{"compound": "WMoSe2Te2", "space_group": "No. 187", "system": "neutral native Mo interstitial, 24-atom cell, from the pure elements", "method": "rev-vdW-DF2", "remark": "doubtful: the cells may differ in a second way, such as a distortion that only some of them made, so their differences needn't come from the stated change", "defect formation energy [eV]": 3.01}
{"compound": "Pb2AlNbO6", "space_group": "No. 123", "system": "neutral native Al interstitial, 30-atom cell, from the pure elements", "method": "PBEsol", "remark": "doubtful: it includes the strain energy of another functional's geometry", "defect formation energy [eV]": 2.20}
{"compound": "ScCuSi", "space_group": "P31m", "system": "neutral Cu-on-Si antisite (next to 3 Cu and 6 Sc), 27-atom cell, from the pure elements", "method": "PBEsol", "defect formation energy [eV]": 2.07}
{"compound": "HfTaNbN3", "space_group": "No. 11", "system": "neutral Nb-site vacancy, 24-atom cell, from the pure elements", "method": "PET-OMAD-S (machine-learned potential)", "defect formation energy [eV]": 0.47}
{"compound": "chalcopyrite MgGeP2", "system": "neutral Mg-site vacancy, 32-atom cell, from the pure elements", "method": "MACE-MPA-0 (machine-learned potential)", "defect formation energy [eV]": 2.28}
{"compound": "Zr2N", "space_group": "No. 136", "system": "neutral O interstitial defect, 24-atom cell, Zr-rich", "method": "TPSS", "remark": "doubtful: it includes the strain energy of another functional's geometry", "defect formation energy [eV]": -4.58}
{"compound": "MgPb3I8", "space_group": "No. 10", "system": "neutral Pb-site vacancy (site 2 of 2), 24-atom cell, from the pure elements", "method": "SevenNet-l3i5 (machine-learned potential)", "remark": "doubtful: it includes the strain energy of another functional's geometry", "defect formation energy [eV]": 1.93}
{"compound": "PdTeSe", "space_group": "No. 156", "system": "neutral Pd-site vacancy, 27-atom cell, from the pure elements", "method": "r²SCAN", "remark": "doubtful: it includes the strain energy of another functional's geometry", "defect formation energy [eV]": 1.54}
{"compound": "SnSi3Ge4", "space_group": "No. 215", "system": "neutral Sn-site vacancy, 32-atom cell, from the pure elements", "method": "PET-MAD-S 1.6 (machine-learned potential)", "defect formation energy [eV]": 2.78}
{"compound": "Ga4Al4As3Sb5", "space_group": "No. 1", "system": "neutral As on the Al site (site 1 of 4), 32-atom cell, from the pure elements", "method": "PBEsol", "remark": "doubtful: it includes the strain energy of another functional's geometry", "defect formation energy [eV]": 1.24}
{"compound": "TiWCS", "space_group": "No. 187", "system": "neutral W-site vacancy, 32-atom cell, from the pure elements", "method": "vdW-DF2", "remark": "doubtful: it includes the strain energy of another functional's geometry", "defect formation energy [eV]": -1.95}
{"compound": "WMoS2Te2", "space_group": "No. 31", "system": "neutral S-site vacancy (site 2 of 2), 24-atom cell, from the pure elements", "method": "PBE+D3(BJ)", "defect formation energy [eV]": 3.19}